First-principles data

Calculations on the etch reaction MgCl2(s) + 2 Htfac(g) → Mg(tfac)2(g) + 2 HCl(g) (tfac = trifluoroacetylacetonate) of bulk MgCl2 (space group R-3m) with HSE06-D3(BJ)//r2SCAN+rVV10 (remark: only r2SCAN+rVV10 has a lab check's verdict) yield an overall energy of reaction per atom etched of 1.57 eV.
Calculations on the reaction Sn* + 4 F* + 2 SiBr4(g) → Sn vacancy + SnF2Br2(g) + 2 SiFBr3(g) at a top Sn atom (originally bonded to 5 O and 1 F) on fluorinated rutile SnO2(110), with 9.3 F per nm² (1.29 nm² cell) with HSE06-D3(BJ)//r2SCAN+rVV10 (remark: r2SCAN+rVV10 missed its lab check on which materials etch; sensitive to the slab's thickness) yield an overall energy of reaction per atom etched of 3.56 eV.
Calculations on the reaction Zr* + 4 F* + 2 NH3(g) → Zr vacancy + ZrF2(NH2)2(g) + 2 HF(g) at a top Zr atom (originally bonded to 6 F; already out on the surface, 6.4 Å from its lattice site) on fluorine-terminated m-ZrO2(-111) with a F surface density of 18.0 nm⁻² (1.33 nm² supercell with the surface rebuilt) with r2SCAN+rVV10 (remark: this method missed its lab check on which materials etch; the surface has many rebuilt forms, and lower ones may exist; the surface is metastable, as it has a lower form) yield an overall energy of reaction per atom etched of 5.08 eV.
With r2SCAN+rVV10, we obtain for the reaction Ga* + 3 F* + CH3SH(g) → Ga vacancy + GaF2(SCH3)(g) + HF(g) at a top Ga atom (originally bonded to 5 F) on (01-12) GaF3 at the fivefold site (2.01 nm² surface cell) (remark: this method missed its lab check on which materials etch) an overall energy of reaction per atom etched of 4.45 eV.
With RPBE//r2SCAN+rVV10, we obtain for the reaction Cu* + Br* + NH3(g) → Cu vacancy + CuBr(NH3)(g) at a top Cu atom (originally bonded to 3 Br) on (110) CuBr surface (1.78 nm² surface cell) (remark: not checked against measurements; the whole slab distorted, so it may not be the real surface) an overall energy of reaction per atom etched of -0.06 eV.
Calculations on the reaction Zn* + 2 F* + CH3CN(g) → Zn vacancy + ZnF2(CH3CN)(g) at a top Zn atom (originally bonded to 5 F) on ZnF2(110) (1.65 nm² cell) with rev-vdW-DF2//r2SCAN+rVV10 (remark: not checked against measurements) yield an overall energy of reaction per atom etched of 2.54 eV.
With RPBE//r2SCAN+rVV10, we obtain for the reaction Ni* + 2 HCl(g) + 2 NH3(g) → Ni vacancy holding 2 H + NiCl2(NH3)2(g) at a top Ni atom (originally bonded to 5 O) on clean NiO(100) (1.38 nm² surface cell) (remark: not checked against measurements; another spin state is close in energy) an overall energy of reaction per atom etched of -1.92 eV.
With rev-vdW-DF2//r2SCAN+rVV10, we obtain for the reaction Hf* + 4 F* + 4 SiBr4(g) → Hf vacancy + HfBr4(g) + 4 SiFBr3(g) at a top Hf atom (originally bonded to 6 F) on glassy HfOF2 (1.39 nm² surface cell) (remark: r2SCAN+rVV10 missed its lab check on which materials etch; one site of one small amorphous model) an overall energy of reaction per atom etched of 1.20 eV.
With RPBE//r2SCAN+rVV10, we obtain for the reaction Sr* + 2 F* + 2 NH3(g) → Sr vacancy + Sr(NH2)2(g) + 2 HF(g) at a top Sr atom (originally bonded to 7 F) on (111) SrF2 surface (1.29 nm² surface cell) (remark: r2SCAN+rVV10 missed its lab check on which materials etch) an overall energy of reaction per atom etched of 8.37 eV.
Calculations on the reaction Al* + 3 F* + 3 HCOOH(g) → Al vacancy + Al(HCOO)3(g) + 3 HF(g) at a top Al atom (originally bonded to 5 F) on (11-20) surface of α-AlF3 (1.39 nm² surface cell) with r2SCAN+rVV10 (remark: this method missed its lab check on which materials etch) yield an overall energy of reaction per atom etched of 4.07 eV.
With HSE06-D3(BJ)//r2SCAN+rVV10, we obtain for the reaction Fe* + 3 F* + 3 Hhfac(g) → Fe vacancy + Fe(hfac)3(g) + 3 HF(g) at a top Fe atom (originally bonded to 5 F) on (01-12) FeF3 at the fivefold site (1.33 nm² surface cell) (remark: r2SCAN+rVV10 missed its lab check on which materials etch; another spin state is close in energy) an overall energy of reaction per atom etched of 2.92 eV.
Calculations on the reaction Ni* + 2 Cl* + 2 C2H6(g) → Ni(C2H5)2(g) + 2 HCl(g) at the added Ni atom (originally bonded to 4 Cl) on NiCl2(10-14) with one added NiCl2 unit (1.44 nm² cell) with r2SCAN+rVV10 (remark: this method missed its lab check on which materials etch) yield an overall energy of reaction per atom etched of 4.45 eV.
Calculations on the reaction Ti* + 4 F* + 4 Ga(NMe2)3(g) → Ti vacancy + Ti(NMe2)4(g) + 4 GaF(NMe2)2(g) at a top Ti atom (originally bonded to 4 O and 2 F) on fluorinated anatase TiO2(101) surface bearing 10.3 F per nm² (1.16 nm² surface cell) with HSE06-D3(BJ)//r2SCAN+rVV10 (remark: r2SCAN+rVV10 missed its lab check on which materials etch) yield an overall energy of reaction per atom etched of 4.75 eV.
With ωB97M-V//r2SCAN+rVV10, we obtain for the reaction Zr* + 4 F* + 4 HNMe2(g) → Zr vacancy + Zr(NMe2)4(g) + 4 HF(g) at a top Zr atom (originally bonded to 6 F) on amorphous ZrF4 (1.39 nm² cell) (remark: r2SCAN+rVV10 missed its lab check on which materials etch; one site of one small amorphous model) an overall energy of reaction per atom etched of 7.90 eV.
With HSE06-D3(BJ)//r2SCAN+rVV10, we obtain for the reaction Hf* + 4 F* + 4 HCl(g) → Hf vacancy + HfCl4(g) + 4 HF(g) at a top Hf atom (originally bonded to 6 F) on (-111) HfF4 surface (1.78 nm² surface cell) (remark: r2SCAN+rVV10 missed its lab check on which materials etch) an overall energy of reaction per atom etched of 3.29 eV.
With HSE06-D3(BJ)//r2SCAN+rVV10, we obtain for the etch reaction 1/2 Y2O3(s) + 3 CH3COOH(g) → Y(CH3COO)3(g) + 1.5 H2O(g) of Y2O3 (bulk) (space group Ia-3) (remark: only r2SCAN+rVV10 has a lab check's verdict) an overall energy of reaction per atom etched of 0.54 eV.
Calculations on the reaction Mg* + 2 F* + CH3COOH(g) → Mg vacancy + MgF(CH3COO)(g) + HF(g) at a top Mg atom (originally bonded to 5 F) on (110) MgF2 surface (1.58 nm² surface cell) with ωB97M-V//r2SCAN+rVV10 (remark: r2SCAN+rVV10 missed its lab check on which materials etch) yield an overall energy of reaction per atom etched of 5.49 eV.
Calculations on the reaction Ga* + 3 F* + 3 NH3(g) → Ga vacancy + Ga(NH2)3(g) + 3 HF(g) at a top Ga atom (originally bonded to 3 F and 2 O) on β-Ga2O3(010) slab with a fluorinated surface holding 11.6 F per nm² (1.37 nm² surface cell) with RPBE//r2SCAN+rVV10 (remark: r2SCAN+rVV10 missed its lab check on which materials etch; the surface is metastable, as it has a lower form) yield an overall energy of reaction per atom etched of 3.71 eV.
With ωB97M-V//r2SCAN+rVV10, we obtain for the reaction Ni* + 2 F* + 2 Si(CH3)3(OCH3)(g) → Ni vacancy + Ni(OCH3)2(g) + 2 SiF(CH3)3(g) at a top Ni atom (originally bonded to 5 F) on (110) NiF2 surface (1.20 nm² surface cell) (remark: r2SCAN+rVV10 missed its lab check on which materials etch) an overall energy of reaction per atom etched of 5.09 eV.
Calculations on the reaction Li* + F* + 2 N2H4(g) → Li vacancy + LiF(N2H4)2(g) at a top Li atom (originally bonded to 5 F) on (100) LiF surface (1.18 nm² surface cell) with ωB97M-V//r2SCAN+rVV10 (remark: not checked against measurements) yield an overall energy of reaction per atom etched of 2.17 eV.
With rev-vdW-DF2//r2SCAN+rVV10, we obtain for the reaction Ba* + 2 F* + TMEDA(g) → Ba vacancy + BaF2(TMEDA)(g) (TMEDA = tetramethylethylenediamine) at a top Ba atom (originally bonded to 7 F) on (111) BaF2 surface (1.48 nm² surface cell) (remark: not checked against measurements) an overall energy of reaction per atom etched of 4.35 eV.
With r2SCAN+rVV10, we obtain for the etch reaction CuCl(s) + CH4(g) → Cu(CH3)(g) + HCl(g) of CuCl (bulk) (space group F-43m) an overall energy of reaction per atom etched of 4.05 eV.
Calculations on the reaction In* + 3 F* + PEt3(g) → In vacancy + InF3(PEt3)(g) at a top In atom (originally bonded to 3 O and 3 F) on fluorinated bixbyite In2O3(111), with 3.4 F per nm² (1.78 nm² cell) with rev-vdW-DF2//r2SCAN+rVV10 (remark: not checked against measurements) yield an overall energy of reaction per atom etched of 3.80 eV.
Calculations on the etch reaction W(s) + 2 CO(g) → W(CO)2(g) of bulk W (space group Im-3m) with RPBE//r2SCAN+rVV10 (remark: not checked against measurements) yield an overall energy of reaction per atom etched of 3.88 eV.
With ωB97M-V//r2SCAN+rVV10, we obtain for the etch reaction CdF2(s) + CH3OH(g) → CdF(OCH3)(g) + HF(g) of CdF2 (bulk) (space group Fm-3m) (remark: only r2SCAN+rVV10 has a lab check's verdict) an overall energy of reaction per atom etched of 3.64 eV.
With HSE06-D3(BJ)//r2SCAN+rVV10, we obtain for the etch reaction CaF2(s) + 2 H2(g) → CaH2(g) + 2 HF(g) of CaF2 (bulk) (space group Fm-3m) (remark: only r2SCAN+rVV10 has a lab check's verdict) an overall energy of reaction per atom etched of 8.88 eV.
Calculations on the etch reaction YF3(s) + 2 CO(g) → YF3(CO)2(g) of YF3 (bulk) (space group Pnma) with RPBE//r2SCAN+rVV10 (remark: only r2SCAN+rVV10 has a lab check's verdict) yield an overall energy of reaction per atom etched of 1.91 eV.
With HSE06-D3(BJ)//r2SCAN+rVV10, we obtain for the etch reaction LaCl3(s) + 3 Htfac(g) → La(tfac)3(g) + 3 HCl(g) (tfac = trifluoroacetylacetonate) of bulk LaCl3 (space group P63/m) (remark: only r2SCAN+rVV10 has a lab check's verdict) an overall energy of reaction per atom etched of 2.66 eV.
With RPBE//r2SCAN+rVV10, we obtain for the reaction Cr* + 3 F* + Sn(acac)2(g) → Cr vacancy + CrF2(acac)(g) + SnF(acac)(g) at a top Cr atom (originally bonded to 5 F) on CrF3(01-12) at its fivefold site (1.27 nm² cell) (remark: r2SCAN+rVV10 missed its lab check on which materials etch; includes a rearrangement of the surface) an overall energy of reaction per atom etched of 2.27 eV.
With HSE06-D3(BJ)//r2SCAN+rVV10, we obtain for the reaction In* + 3 F* + 2 PEt3(g) → In vacancy + InF3(PEt3)2(g) at a top In atom (originally bonded to 6 F) on (01-12) InF3 surface (1.17 nm² surface cell) (remark: not checked against measurements) an overall energy of reaction per atom etched of 1.83 eV.
With r2SCAN+rVV10, we obtain for the reaction Zn* + 2 Cl* + Htfac(g) → Zn vacancy + ZnCl(tfac)(g) + HCl(g) (tfac = trifluoroacetylacetonate) at a top Zn atom (originally bonded to 4 Cl) on δ-ZnCl2(100) surface (1.82 nm² surface cell) (remark: this method missed its lab check on which materials etch) an overall energy of reaction per atom etched of 2.70 eV.
With r2SCAN+rVV10, we obtain for the etch reaction PdCl2(s) + 2 CH3OH(g) → Pd(OCH3)2(g) + 2 HCl(g) of bulk PdCl2 (space group Pnnm) an overall energy of reaction per atom etched of 4.20 eV.